With r2SCAN, we obtain for LaAuAl₄Ge₂ (space group R-3m, no. 166) an absolute value of eQV_zz/h at the germanium nucleus of 17.4 MHz and a frequency of the uppermost Ge NQR line of 2.90 MHz. With r2SCAN, we obtain for Ba3Sr2Si2N6 (space group C2/c) a conduction-band effective mass of 0.56 m_e. With r2SCAN, we obtain for CaLa₂Sn (space group P4/mmm, no. 123) a Fermi-level density of states g(EF) in the presence of SOC of 1.01 per eV per atom. With r2SCAN, we obtain for Ti4C2SbTe (space group P-6m2) a ΔHf of -0.8 eV atom⁻¹.